[r2SCAN + T-matrix] 4H-silicon carbide (No. 186), platinum incorporated on the carbon sublattice, polytype 4H, cubic (k) C lattice site, charge state 0 (remark: not checked against measurements): lowest resonant phonon-scattering frequency (sharp or broad, from the scattering phase shifts) = 3.2 THz
[PBEsol (partly with r2SCAN force constants) + T-matrix] C (Fd-3m), interstitial Zn, charge +2 (remark: not checked against measurements; from a small supercell, whose images affect the defect strongly): lowest resonant phonon-scattering frequency (sharp or broad, from the scattering phase shifts) = 4.0 THz
[HSE06 (partly with r2SCAN force constants) + T-matrix] aluminum nitride, tungsten at an interstitial site, charge state q = 0 (remark: not checked against measurements; from a small supercell, whose images affect the defect strongly): lowest resonant phonon-scattering frequency (sharp or broad, from the scattering phase shifts) = 4.6 THz